Simulation summary

formula  symmetry  theory  result
V<sub>2</sub>Se<sub>9</sub>  No. 15  r²SCAN+rVV10  electron effective mass in a direction tilted 7 degrees from the c axis 0.65 m_e; electron effective mass along [010] 5.0 m_e; m<sub>e</sub>* at 7° from the (100) plane normal 7.2 m_e
C<sub>8</sub>H<sub>2</sub>I<sub>3</sub>NO<sub>4</sub>Pb  No. 144  r²SCAN+rVV10  m<sub>n</sub>* parallel to the (001) plane 0.80 m_e; conduction-band effective mass along c 16 m_e
Fe<sub>2</sub>GeO<sub>4</sub>  No. 88  r²SCAN+U  m<sub>n</sub>* parallel to the (001) plane 0.38 m_e; conduction-band effective mass along c 0.38 m_e
GeS  Cmcm  r²SCAN+rVV10  electron effective mass along [010] 0.096 m_e; conduction-band effective mass along c 1.1 m_e; electron effective mass along [100] 2.1 m_e
AgSrF<sub>4</sub>  No. 88  r²SCAN  m<sub>n</sub>* parallel to the (001) plane 5.8 m_e; conduction-band effective mass along c 41 m_e
Na2PtTeO6  P-31c  r²SCAN  m<sub>n</sub>* parallel to the (001) plane 1.9 m_e; conduction-band effective mass along c 2.3 m_e
Cl<sub>3</sub>F  No. 36  r²SCAN+rVV10  electron effective mass along [010] 0.83 m_e; conduction-band effective mass along c 1.3 m_e; electron effective mass along [100] 22 m_e
RbSi<sub>2</sub>O<sub>5</sub>H  No. 33  r²SCAN  electron effective mass along [100] 0.49 m_e; electron effective mass along [010] 0.49 m_e; conduction-band effective mass along c 0.50 m_e
CuSeO<sub>3</sub>  No. 2  r²SCAN  m<sub>e</sub>* at 9° from [101] 8.7 m_e
Nb<sub>2</sub>TiMgPb<sub>4</sub>O<sub>12</sub>  No. 25  r²SCAN  electron effective mass along [010] 0.81 m_e; conduction-band effective mass along c 1.9 m_e; electron effective mass along [100] 2.7 m_e
ZnBaS<sub>2</sub>  No. 62  r²SCAN+rVV10  electron effective mass along [010] 0.25 m_e; conduction-band effective mass along c 0.91 m_e; electron effective mass along [100] 1.7 m_e
Mg<sub>2</sub>Fr<sub>2</sub>Po<sub>3</sub>  No. 12  r²SCAN+rVV10  conduction-band effective mass at 7° from the normal to the (001) plane 0.18 m_e; effective electron mass m*<sub>e</sub> (⊥ to that direction) 0.16 m_e
RhRaF<sub>5</sub>  No. 71  r²SCAN  electron effective mass along [100] 0.28 m_e; electron effective mass along [010] 6.0 m_e; conduction-band effective mass along c 10 m_e
AgLaBaSe<sub>3</sub>  No. 62  r²SCAN+rVV10  electron effective mass along [010] 0.58 m_e; electron effective mass along [100] 1.3 m_e; conduction-band effective mass along c 2.2 m_e
VAgNaBr<sub>6</sub>  No. 5  r²SCAN+U+rVV10  conduction-band effective mass at 22° from the normal to the (001) plane 1.1 m_e; electron effective mass along [010] 2.5 m_e; m<sub>e</sub>* at 18° from [10−1] 12 m_e
LaCeO2Se  P3m1  r²SCAN  m<sub>n</sub>* parallel to the (001) plane 2.3 m_e; conduction-band effective mass along c 3.1 m_e
NbKS<sub>6</sub>  No. 9  r²SCAN  electron effective mass in a direction tilted 3 degrees from the c axis 4.4 m_e; electron effective mass along [010] 12 m_e; m<sub>e</sub>* at 3° from the (100) plane normal 19 m_e
PtZn<sub>2</sub>O<sub>4</sub>  No. 74  r²SCAN  conduction-band effective mass along c 0.43 m_e; electron effective mass along [100] 0.43 m_e; electron effective mass along [010] 0.60 m_e
CsScGeS3  P21/m, No. 11  r²SCAN+rVV10  electron effective mass along [010] 0.20 m_e; electron effective mass in a direction tilted 8 degrees from the c axis 3.2 m_e; m<sub>e</sub>* at 8° from the (100) plane normal 6.2 m_e
IrCaCsCl<sub>6</sub>  No. 149  r²SCAN+rVV10  m<sub>n</sub>* parallel to the (001) plane 7.4 m_e; conduction-band effective mass along c 5.8 m_e
C<sub>6</sub>H<sub>8</sub>Cl<sub>4</sub>N<sub>4</sub>Pd  No. 14  r²SCAN+rVV10  m<sub>e</sub>* at 22° from [101] 0.69 m_e; electron effective mass along [010] 0.79 m_e
HgCu<sub>2</sub>SiTe<sub>3</sub>S  No. 8  r²SCAN+rVV10  electron effective mass along [010] 0.13 m_e; electron effective mass along [100] 0.16 m_e; out-of-plane (⊥ ab) electron effective mass m* 0.36 m_e
C<sub>11</sub>H<sub>12</sub>N<sub>2</sub>O  No. 4  r²SCAN+rVV10  effective electron mass m*<sub>e</sub> (∥ [101]) 2.5 m_e; electron effective mass along [010] 4.1 m_e; electron effective mass along a direction 24° from [100] 14 m_e
C<sub>2</sub>H<sub>3</sub>KN<sub>10</sub>O<sub>3</sub>  No. 14  r²SCAN+rVV10  m<sub>e</sub>* at 2° from the (100) plane normal 11 m_e; electron effective mass along [010] 20 m_e